First-principles data

Formula  Space group  Case  Method  Remark  Result
a-InGaZnO4 cooled at a rate of 3 × 10¹² K/s  -  Ga atom (with a share of the trapped electrons; neighbours O at 1.85, 1.88 and 1.96 Å; nearest metal In at 2.64 Å; 2.63 Å from the defect) at interstitial H (charge -1; as a hydroxyl; nearest metals Ga at 2.4 Å, Zn at 2.6 Å, Ga at 2.6 Å, In at 2.7 Å and In at 2.9 Å)  HSE06 ΔSCF on r2SCAN geometries  not checked against measurements; a learned potential made the glass; metals trap two of the electrons, and in HSE06 such forms are almost never as stable as charge +1; includes a lasting rearrangement of the glass; without the cell's charged background, about 0.2 eV higher per unit of positive charge  ΔEB(Ga 2p) with respect to the pristine-film Ga average -0.42 eV
amorphous HfO2 on amorphous InGa3Zn2O8  -  Ga atom (bonded to 4 O at 1.82 to 1.86 Å; 6.5 Å into the amorphous InGa3Zn2O8 from the interface) in a stack  PBEsol ΔSCF on HSE06 geometries  atoms' shifts narrowly missed their lab check; one small model of the interface  Ga 2p XPS peak shift towards higher binding energy from the average position inside the amorphous InGa3Zn2O8 0.02 eV; initial-state Ga 2p core-level shift with respect to the average line position inside the a-InGa3Zn2O8 0.03 eV; core-hole screening contribution to the Ga 2p shift with respect to the average line in the interior of the amorphous InGa3Zn2O8 -0.01 eV
Al2O3 on (0001) GaN  -  Ga atom (bonded to 1 H at 1.76 Å and 4 N at 1.99 to 2.03 Å; bonded to the added H; 1.6 Å into the GaN from the interface at the N face (000-1) of GaN) at interstitial H (charge -1; 2.2 Å into the GaN from the interface at the N face (000-1) of GaN) in a stack  PBEsol ΔSCF on HSE06 geometries  atoms' shifts narrowly missed their lab check; one small model of the interface; the glass has partly ordered  Ga 2p BE shift vs. the same atom without the defect -0.75 eV; Ga 2p initial-state shift referenced to the same atom without the defect -0.71 eV; final-state contribution to the Ga 2p core-level shift relative to the same atom without the defect -0.04 eV
Ga2O3 in the amorphous state  -  Ga atom (neighbours O at 1.87, 2.00, 2.05 and 2.06 Å; H at 1.52 Å; nearest metal Ga at 3.03 Å; 1.52 Å from the defect) at an O vacancy holding one H (charge -1; as H on metal; the missing O was bonded to 3 Ga; nearest metals Ga at 1.1 Å, Ga at 1.6 Å, Ga at 2.5 Å, Ga at 3.1 Å and Ga at 3.4 Å)  HSE06 ΔSCF on r2SCAN geometries  not checked against measurements; a learned potential made the glass; metals trap two of the electrons, and in HSE06 such forms are almost never as stable as charge +1; without the cell's charged background, about 0.2 eV higher per unit of positive charge  ΔEB(Ga 2p) with respect to the pristine-film Ga average -0.57 eV
GaN capped with Si3N4 on its polar surfaces  -  Ga atom (bonded to 4 N at 1.94 to 1.95 Å; 5.9 Å into the GaN from the interface at the Ga face (0001) of GaN) in a stack  r2SCAN ΔSCF on HSE06 geometries  atoms' shifts narrowly missed their lab check; one small model of the interface  Ga 2p BE shift (reference: mean peak position inside the GaN) -0.01 eV
amorphous In-Ga oxide (In:Ga = 3:1)  -  Ga atom (neighbours O at 1.80, 1.83, 1.86 and 2.10 Å; nearest metal In at 2.92 Å; 3.09 Å from the defect) at an O vacancy (charge +2; the missing O was bonded to 2 In and 1 Ga; nearest metals In at 2.5 Å, In at 2.6 Å, Ga at 2.9 Å, Ga at 3.1 Å and In at 3.5 Å)  LAK ΔSCF on r2SCAN geometries  not checked against measurements; a learned potential made the glass; without the cell's charged background, about 0.2 eV higher per unit of positive charge  ΔEB(Ga 2p) with respect to the pristine-film Ga average 0.32 eV
amorphous mixed oxide of indium, gallium and zinc in the atomic proportions 2:3:1  -  Ga atom (with a share of the trapped electrons; neighbours O at 1.84, 1.87 and 2.29 Å; nearest metal Ga at 2.48 Å; 1.45 Å from the defect) at an O vacancy (charge 0; the missing O was bonded to 1 In and 2 Ga; nearest metals Ga at 1.4 Å, Ga at 1.7 Å, In at 2.3 Å, Ga at 3.5 Å and Zn at 3.6 Å)  r2SCAN ΔSCF  not checked against measurements; a learned potential made the glass  ΔEB(Ga 2p) with respect to the pristine-film Ga average -0.02 eV
amorphous In-Ga-Zn oxide (In:Ga:Zn = 1:3:2)  -  Ga atom (neighbours O at 1.84, 1.88, 1.94, 1.99 and 2.08 Å; nearest metal Ga at 2.84 Å), defect-free, quenched sample 3  r2SCAN ΔSCF  not checked against measurements; a learned potential made the glass  ΔEB(Ga 2p) with respect to the pristine-film Ga average 0.14 eV
amorphous indium-gallium oxide (1:1 In:Ga)  -  Ga atom (neighbours O at 1.83, 1.87, 1.88, 1.98 and 2.22 Å; nearest metal Ga at 3.09 Å), sample 2, generated by quenching, no defect introduced  LAK ΔSCF on r2SCAN geometries  not checked against measurements; a learned potential made the glass  ΔEB(Ga 2p) with respect to the pristine-film Ga average -0.13 eV
amorphous In-Ga-Zn oxide (In:Ga:Zn = 4:1:1)  -  Ga atom (with a share of the trapped electrons; neighbours O at 1.83, 1.87 and 1.93 Å; nearest metal Zn at 2.74 Å; 1.57 Å from the defect) at an O vacancy (charge 0; the missing O was bonded to 1 In, 1 Ga and 2 Zn; nearest metals Ga at 1.6 Å, In at 1.7 Å, Zn at 2.4 Å, Zn at 2.5 Å and Zn at 3.5 Å)  r2SCAN ΔSCF  not checked against measurements; a learned potential made the glass  ΔEB(Ga 2p) with respect to the pristine-film Ga average -0.34 eV
amorphous mixed oxide of indium, gallium and zinc in the atomic proportions 3:1:2  -  Ga atom (neighbours O at 1.81, 1.84, 1.86 and 1.87 Å; nearest metal Zn at 3.00 Å; 3.27 Å from the defect) at interstitial H (charge +1; as a hydroxyl; nearest metals In at 2.5 Å, Zn at 2.5 Å, Zn at 2.5 Å, Ga at 2.7 Å and Ga at 3.0 Å)  r2SCAN ΔSCF  not checked against measurements; a learned potential made the glass; without the cell's charged background, about 0.2 eV higher per unit of positive charge  ΔEB(Ga 2p) with respect to the pristine-film Ga average -0.27 eV
amorphous mixed oxide of indium, gallium and zinc in the atomic proportions 2:1:1  -  Ga atom (neighbours O at 1.82, 1.85 and 1.88 Å; H at 1.69 Å; nearest metal In at 2.98 Å; 1.69 Å from the defect) at an O vacancy holding one H (charge -1; as H on metal; the missing O was bonded to 1 In and 2 Ga; nearest metals Ga at 1.8 Å, In at 2.1 Å, Ga at 2.7 Å, In at 3.2 Å and Zn at 3.3 Å)  LAK ΔSCF on r2SCAN geometries  not checked against measurements; a learned potential made the glass; it may ionize in a larger cell; metals trap two of the electrons, and in HSE06 such forms are almost never as stable as charge +1; includes a lasting rearrangement of the glass; without the cell's charged background, about 0.2 eV higher per unit of positive charge  ΔEB(Ga 2p) with respect to the pristine-film Ga average 0.28 eV
wurtzite GaN  -  Be_{Ga}, charge -1, atom: Ga with 4 N at 1.93 to 1.98 Å, 3.1 Å from the defect  PBEsol ΔSCF on r2SCAN geometries  such values missed their lab check, which had only other elements  Ga 2p core-level binding energy shift from the defect-free crystal -0.45 eV
amorphous In-Ga-Zn oxide (In:Ga:Zn = 1:2:1)  -  Ga atom (with a share of the trapped electrons; neighbours O at 1.90, 1.90 and 1.95 Å; nearest metal In at 2.60 Å; 2.38 Å from the defect) at interstitial H (charge -1; as a hydroxyl; nearest metals Ga at 2.4 Å, In at 2.5 Å, Ga at 2.8 Å, Ga at 2.9 Å and In at 3.0 Å)  r2SCAN ΔSCF  not checked against measurements; a learned potential made the glass; it may ionize in a larger cell; metals trap two of the electrons, and in HSE06 such forms are almost never as stable as charge +1; includes a lasting rearrangement of the glass; without the cell's charged background, about 0.2 eV higher per unit of positive charge  ΔEB(Ga 2p) with respect to the pristine-film Ga average -0.91 eV
amorphous Ga-Zn oxide (Ga:Zn = 1:5)  -  Ga atom (with a share of the trapped electrons; neighbours O at 1.82, 1.89 and 2.00 Å; nearest metal Zn at 2.39 Å; 3.39 Å from the defect) at interstitial H (charge -1; as a hydroxyl; nearest metals Ga at 2.4 Å, Zn at 2.5 Å, Zn at 2.5 Å, Zn at 2.6 Å and Zn at 3.0 Å)  LAK ΔSCF on r2SCAN geometries  not checked against measurements; a learned potential made the glass; it may ionize in a larger cell; metals trap two of the electrons, and in HSE06 such forms are almost never as stable as charge +1; includes a lasting rearrangement of the glass; without the cell's charged background, about 0.2 eV higher per unit of positive charge  ΔEB(Ga 2p) with respect to the pristine-film Ga average -0.62 eV
amorphous mixed oxide of indium, gallium and zinc in the atomic proportions 1:1:2  -  Ga atom (neighbours O at 1.82, 1.83, 1.84 and 1.85 Å; nearest metal Ga at 2.99 Å; 3.81 Å from the defect) at interstitial H (charge +1; as a hydroxyl; nearest metals Zn at 2.3 Å, Zn at 2.6 Å, Zn at 2.6 Å, In at 2.7 Å and In at 2.8 Å)  r2SCAN ΔSCF  not checked against measurements; a learned potential made the glass; without the cell's charged background, about 0.2 eV higher per unit of positive charge  ΔEB(Ga 2p) with respect to the pristine-film Ga average -0.22 eV
amorphous gallium-zinc oxide (1:1 Ga:Zn)  -  Ga atom (with a share of the trapped electrons; neighbours O at 1.88, 1.88 and 1.92 Å; nearest metal Ga at 2.48 Å; 4.72 Å from the defect) at an O vacancy holding one H (charge -1; as H on metal; the missing O was bonded to 2 Ga and 1 Zn; nearest metals Ga at 1.9 Å, Zn at 1.9 Å, Ga at 2.4 Å, Zn at 3.2 Å and Ga at 3.3 Å)  r2SCAN ΔSCF  not checked against measurements; a learned potential made the glass; metals trap two of the electrons, and in HSE06 such forms are almost never as stable as charge +1; without the cell's charged background, about 0.2 eV higher per unit of positive charge  ΔEB(Ga 2p) with respect to the pristine-film Ga average -0.75 eV
amorphous mixed oxide of indium, gallium and zinc in the atomic proportions 3:1:1  -  Ga atom (with a share of the trapped electrons; neighbours O at 1.87, 1.90 and 1.91 Å; nearest metal In at 2.73 Å; 1.7 Å from the defect) at an O vacancy (charge 0; the missing O was bonded to 2 In, 1 Ga and 1 Zn; nearest metals In at 1.4 Å, Ga at 1.7 Å, Zn at 2.5 Å, In at 2.5 Å and In at 3.7 Å)  r2SCAN ΔSCF  not checked against measurements; a learned potential made the glass  ΔEB(Ga 2p) with respect to the pristine-film Ga average -0.51 eV
amorphous In-Ga oxide (In:Ga = 2:1)  -  Ga atom (neighbours O at 1.89, 1.91, 2.02, 2.03, 2.10 and 2.23 Å; nearest metal Ga at 2.99 Å; 2.65 Å from the defect) at interstitial H (charge +1; as a hydroxyl; nearest metals Ga at 2.5 Å, Ga at 2.6 Å, Ga at 2.6 Å, In at 2.8 Å and In at 2.9 Å)  LAK ΔSCF on r2SCAN geometries  not checked against measurements; a learned potential made the glass; without the cell's charged background, about 0.2 eV higher per unit of positive charge  ΔEB(Ga 2p) with respect to the pristine-film Ga average 0.32 eV
zinc-blende GaAs  F-43m  N on As's site next to Si on Ga's site, charge -1, atom: Ga with 1 N at 1.96 Å and 3 As at 2.44 to 2.54 Å, 2.0 Å from the defect  r2SCAN ΔSCF  such values missed their lab check, which had only other elements; one k-point can split like atoms by about 0.3 eV  Ga 2p core-level binding energy shift from the defect-free crystal -0.10 eV; initial-state term of ΔEB(Ga 2p) (defective minus perfect crystal) -0.24 eV; screening contribution to the Ga 2p binding-energy shift with respect to the pristine crystal 0.14 eV
amorphous mixed oxide of indium, gallium and zinc in the atomic proportions 1:1:4  -  Ga atom (neighbours O at 1.83, 1.86, 1.87 and 1.90 Å; nearest metal In at 3.08 Å; 2.41 Å from the defect) at interstitial H (charge +1; as a hydroxyl; nearest metals Ga at 2.4 Å, Zn at 2.6 Å, In at 2.6 Å, Ga at 3.1 Å and Ga at 3.5 Å)  HSE06 ΔSCF on r2SCAN geometries  not checked against measurements; a learned potential made the glass; without the cell's charged background, about 0.2 eV higher per unit of positive charge  ΔEB(Ga 2p) with respect to the pristine-film Ga average 0.61 eV